{"formula": "Hf2ON2", "sg": "P1, no. 1", "case": "vacant O site (Va_O), 1a site, fractional coordinates 0.52, 0.99, 0.7, growth limit where the defect forms most readily", "xc": "r2SCAN with HSE06 band edges", "remark": "further charges may be stable", "ΔHf (EF = E_VBM + Eg/2) [eV]": 1.43}
{"formula": "YCo0.5Si0.5", "sg": "Cmcm, no. 63", "case": "random alloy", "xc": "r²SCAN", "average magnitude of the local Y spin moment (atomic spheres) [μB]": 0.06, "average magnitude of the local Co spin moment (atomic spheres) [μB]": 1.42}
{"formula": "NiCo3Si8", "sg": "Pm-3m, no. 221", "case": "dilute As solute", "xc": "r²SCAN", "remark": "it replaces Si; with a chemical potential of -0.3 eV for the replaced atom", "enthalpy of solution from the pure element [eV]": 0.57}
{"formula": "C10H11NO8Zn", "sg": "P2_1, no. 4", "xc": "r2SCAN+rVV10", "monolayer electron affinity [eV]": 4.50, "monolayer thickness between outermost atomic centers [Å]": 12.20, "basal spacing of the crystal [Å]": 11.26, "closest interlayer contact distance [Å]": 1.56}
{"formula": "ordered Hf0.5Zr0.5O2", "sg": "Pc, no. 7", "case": "Ga substituting for Hf complexed with Al substituting for Hf (Ga_Hf–Al_Hf), atomically ordered alloy", "xc": "HSE", "remark": "the host may rearrange around Al_Hf–Ga_Hf(0)", "(2-/0) defect level above the top of the valence band [eV]": 1.72, "(2-/0) defect level below the bottom of the conduction band [eV]": 3.86}
{"formula": "GaInS3", "sg": "Cmc2_1, no. 36", "case": "N substituting for S (N_S), 4a site, fractional coordinates 0, 0.28, 0.24, growth limit where the defect forms most readily", "xc": "r2SCAN+rVV10 with HSE06 band edges", "defect formation energy ΔHD,q (q = +2, EF = EV) [eV]": 1.72, "defect formation energy ΔHD,q (q = 0, EF = EV) [eV]": 2.63, "defect formation energy ΔHD,q (q = -1, EF = EV) [eV]": 3.44}
{"formula": "BeSnAsP", "sg": "I212121", "case": "neutral P vacancy, P-rich", "xc": "r²SCAN", "unrelaxed defect formation energy [eV]": 3.14, "variation of the total magnetic moment [μB]": 1}
{"formula": "cubic gallium arsenide", "case": "vacant As site complexed with Sn substituting for Ga (Va_As–Sn_Ga)", "xc": "HSE", "remark": "Sn_Ga–v_As can rearrange into a lower defect; v_As can rearrange into a lower defect", "binding energy Eb for Fermi level at the valence band maximum (positive = bound) [eV]": 0.55, "binding energy Eb for Fermi level in the middle of the gap (positive = bound) [eV]": 0.78, "binding energy Eb for neutral pair from neutral constituents (positive = bound) [eV]": 1.72}